## monoclinic Tl₂ReBr₆ in C2/m, no. 12, isolated sheet, 2 monolayers
vdW-DF2 results
remark: not the ground state
VBM depth below vacuum: 5.88 eV